First-principles data

1. MgS (100)/NaLuS$_2$ (10$\bar{1}$4) heterointerface: r2SCAN+rVV10 with HSE06 band edges VBM of MgS relative to NaLuS$_2$ -0.26 eV, CBM of MgS relative to NaLuS$_2$ 0.33 eV
2. CaF$_2$ (111) on HgF$_2$ (111): r2SCAN+rVV10 work of separation W$_{sep}$ 1.17 J/m2, shortest distance across the interface 2.32 Å, interface dipole -0.20 eV
3. WGe$_2$/GaN (0001) interface: r2SCAN γ$_{int}$ 1.66 J/m2
4. Cu(111) on AlN(10−10) (wurtzite structure): r2SCAN+rVV10 interfacial spacing d 2.09 Å
5. ScAlN$_2$ (010) [wurtzite (10-10)]/rhombohedral Al$_2$O$_3$ (01$\bar{1}$2) heterointerface: r2SCAN+rVV10 with HSE06 band edges VBM of ScAlN$_2$ relative to Al$_2$O$_3$ 1.92 eV, CBM of ScAlN$_2$ relative to Al$_2$O$_3$ -2.07 eV
6. Cmcm CaAg(010) on Fd-3m LaPt2(111): r2SCAN+rVV10 shortest distance across the interface 2.65 Å, contact potential -1.23 eV
7. Li (110)/Si$_3$N$_4$ (0001) (α-silicon nitride structure) interface: r2SCAN+rVV10 interfacial spacing d 1.08 Å
8. MgSc$_2$S$_4$ (110)/CuCl (110) heterointerface: r2SCAN+rVV10 with HSE06 band edges VBM of MgSc$_2$S$_4$ relative to CuCl -1.37 eV, CBM of MgSc$_2$S$_4$ relative to CuCl -1.13 eV
9. WTeSe on PtS2: HSE06 with r2SCAN's spin-orbit shift calculated bandgap of PtS$_2$ 2.621 eV, calculated bandgap of WTeSe 1.493 eV
10. bilayer InTeBr: r2SCAN+rVV10 (remark: this method failed a lab check: normal stiffness) out-of-plane interlayer stiffness 32.6 GPa/nm
11. LaH$_2$ (111) on Ta$_5$Si$_3$ (110): r2SCAN+rVV10 work of separation W$_{sep}$ 2.41 J/m2, shortest distance across the interface 1.92 Å, contact potential -1.44 eV
12. MgMoN$_2$ (0001)/Ca$_2$SnO$_4$ (010) heterointerface: r2SCAN+rVV10 with HSE06 band edges VBM of MgMoN$_2$ relative to Ca$_2$SnO$_4$ 3.74 eV, CBM of MgMoN$_2$ relative to Ca$_2$SnO$_4$ 0.54 eV
13. crystalline Re$_3$Cu gate electrode on amorphous HfO$_2$, with 7 interfacial O atoms per nm²: r2SCAN (remark: a learned potential made the glass; this method failed its lab check) eWF 5.102 eV
14. ZnGeP$_2$ (100) covered by Na (110): r2SCAN+rVV10 with HSE06 band edges (remark: this method failed a lab check: a barrier's change between two metals on one substrate) n-SBH 0.82 eV, p-SBH 1.05 eV
15. MoSi2 on Si(110), with segregated Mg: r2SCAN γ$_{int}$ 1.65 J/m2
16. Ga$_4$GeO$_8$ (001) on Cu$_2$ZnGeTe$_4$ (100): r2SCAN+rVV10 work of separation W$_{sep}$ 0.22 J/m2, shortest distance across the interface 2.93 Å, interface dipole 0.29 eV
17. TiPt$_8$/SiGe (110) interface: r2SCAN γ$_{int}$ -1.71 J/m2
18. ML MoS$_2$–amorphous Al$_{0.6}$La$_{0.4}$O$_{1.5}$ interface: r2SCAN (remark: a learned potential made the glass; this method failed its lab check) gate dielectric density 4.469 g cm⁻³, electronic contribution to the insulator's dielectric constant 3.275
19. In3Pt on amorphous HfO2: r2SCAN (remark: a learned potential made the glass) vacuum WF of the gate electrode with the dielectric removed 3.956 eV, unrelaxed W$_{ad}$ 0.693 J/m2
20. ZnSnAs$_2$ (100)/monoclinic Al$_2$O$_3$ (100) heterointerface: r2SCAN+rVV10 with HSE06 band edges VBM of ZnSnAs$_2$ relative to Al$_2$O$_3$ 3.93 eV, CBM of ZnSnAs$_2$ relative to Al$_2$O$_3$ -2.06 eV
21. C2/c V2Se9(110) on F-43m VFeSb(100): r2SCAN+rVV10 with HSE06 band edges VBM of V$_2$Se$_9$ relative to VFeSb 0.17 eV, CBM of V$_2$Se$_9$ relative to VFeSb 0.26 eV
22. B$_6$As (01$\bar{1}$2) on cubic PbTiO$_3$ (110): r2SCAN+rVV10 work of separation W$_{sep}$ 3.00 J/m2, shortest distance across the interface 1.43 Å, interface dipole 1.04 eV
23. Pn-3m SiC2N4(110) on Pnma BaCu2S2(100): r2SCAN+rVV10 with HSE06 band edges VBM of SiC$_2$N$_4$ relative to BaCu$_2$S$_2$ -2.00 eV, CBM of SiC$_2$N$_4$ relative to BaCu$_2$S$_2$ 1.53 eV
24. I4/mmm TiAl3(101) on P63/mmc V2GaC(0001): r2SCAN+rVV10 work of separation W$_{sep}$ 4.15 J/m2, shortest distance across the interface 2.48 Å, contact potential -0.43 eV
25. AlAs (110)/CuInS$_2$ (110) heterointerface: r2SCAN+rVV10 with HSE06 band edges VBM of AlAs relative to CuInS$_2$ 0.21 eV
26. NbSe$_2$/ML MoSSe (S side down) contact: r2SCAN+rVV10 work per unit area to rigidly separate the interface 0.305 J/m2, height of the monolayer above the substrate surface 3.314 Å, contact work function 5.757 eV, sheet-induced vacuum level shift -0.927 eV
27. Ti$_2$AlC (0001) on Fe$_3$C (010): r2SCAN+rVV10 shortest distance across the interface 2.19 Å
28. P4/mmm FePt(101) on R-3m RbPrSe2(10-14): r2SCAN+rVV10 with HSE06 band edges (remark: this method failed a lab check: a barrier's change between two metals on one substrate; 4f levels left out) n-SBH 0.71 eV, p-SBH 1.80 eV
29. largely disordered Y$_3$Nb gate electrode on amorphous ZrO$_2$: r2SCAN (remark: a learned potential made the glass; this method failed its lab check) eWF 3.530 eV
30. Co$_2$MnSi (110) on Sc$_2$Te$_3$ (001): r2SCAN+rVV10 shortest distance across the interface 2.56 Å, interface dipole 0.18 eV
31. amorphous GeO2 on monolayer MoSe2: r2SCAN with hybrid band edges (remark: a learned potential made the glass; this method failed its lab check) conduction-edge offset (barrier for electrons) 0.182 eV, valence-edge offset (barrier for holes) 4.664 eV
32. hexagonal C (0001) on CaMg$_2$N$_2$ (10$\bar{1}$1): r2SCAN+rVV10 shortest distance across the interface 2.82 Å, interface dipole 0.90 eV